Simulation summary

According to r²SCAN, Ca2MnVO6 (P21/c) has a largest atomic moment of 2.25 μB, a magnetisation of 0.22 T and a lead of parallel spins over the best other order of -24 meV per magnetic atom.
At the r²SCAN+rVV10 level, Sr5N3 (Cmcm) (remark: the magnetic order is undecided) shows a largest atomic moment of 0.06 μB, a magnetisation of 0.04 T and a size of the spin polarisation at Fermi level of 61 %.
At the r²SCAN level, Pd3Cu (P-3m1) (remark: the magnetic order is undecided) shows a largest atomic moment of 0.21 μB, a magnetisation of 0.10 T, a size of the spin polarisation at Fermi level of 12 % and a lead of parallel spins over the best other order of 2 meV per magnetic atom.
According to r²SCANh, NiGe2F6 (Pa-3) has a largest atomic moment of 1.76 μB, a magnetisation of 0.00 T and a lead of parallel spins over the best other order of -2 meV per magnetic atom.
According to r²SCAN, MnGa (Pnma) has a largest atomic moment of 3.48 μB, a magnetisation of 0.00 T, a size of the spin polarisation at Fermi level of 0.00 % and a lead of parallel spins over the best other order of -24 meV per magnetic atom. Experiment gives MnGa (L1_0, P4/mmm) a saturation magnetisation of 0.78 T.
At the r²SCAN level, Fe3Co4Zn (P4/mmm) shows a largest atomic moment of 2.99 μB, a magnetisation of 1.88 T, a size of the spin polarisation at Fermi level of 52 % and a lead of parallel spins over the best other order of 230 meV per magnetic atom.
At the r²SCAN+D4 level, ThPaSe4 (P2/m) shows a largest atomic moment of 0.97 μB, a magnetisation of 0.00 T and a lead of parallel spins over the best other order of -177 meV per magnetic atom.
According to r²SCAN, Cr2NbO3 (P4/mmm) has a largest atomic moment of 2.23 μB, a magnetisation of 0.00 T, a size of the spin polarisation at Fermi level of 0.00 % and a lead of parallel spins over the best other order of -153 meV per magnetic atom.
At the r²SCAN+U+rVV10 level, Bi6Cu5O12 (P-1) (remark: the magnetic order is undecided) shows a largest atomic moment of 0.67 μB, a magnetisation of 0.03 T and a lead of parallel spins over the best other order of -1 meV per magnetic atom.
According to r²SCAN+rVV10, LiCr4Tc(CO)20(C2HNF2)3(CN)F2 (P1) (remark: the magnetic order is undecided) has a largest atomic moment of 3.01 μB, a magnetisation of 0.06 T and a lead of parallel spins over the best other order of 0.0 meV per magnetic atom.
At the r²SCAN level, Mn3V3O8 (P2/c) shows a largest atomic moment of 3.91 μB and a magnetisation of 0.00 T.
According to r²SCAN+U, Bi2NiO6 (P321) (remark: the magnetic order is undecided) has a largest atomic moment of 1.65 μB, a magnetisation of 0.21 T, a size of the spin polarisation at Fermi level of 87 % and a lead of parallel spins over the best other order of 1 meV per magnetic atom.
According to r²SCAN+U, CaCu3O4 (Pm-3n) has a largest atomic moment of 0.59 μB, a magnetisation of 0.00 T and a lead of parallel spins over the best other order of -74 meV per magnetic atom.
At the r²SCAN level, K2Cu2Ni3AlO12 (C2/m) (remark: the magnetic order is undecided) shows a largest atomic moment of 0.75 μB, a magnetisation of 0.13 T, a size of the spin polarisation at Fermi level of 100 % and a lead of parallel spins over the best other order of 0.0 meV per magnetic atom.
According to r²SCAN, Sc7Fe6Ga (R-3) has a largest atomic moment of 2.64 μB, a magnetisation of 0.47 T, a size of the spin polarisation at Fermi level of 23 % and a lead of parallel spins over the best other order of 16 meV per magnetic atom.
At the r²SCAN+U level, Mg6NiFeO8 (Immm) shows a largest atomic moment of 3.46 μB, a magnetisation of 0.00 T and a lead of parallel spins over the best other order of -3 meV per magnetic atom.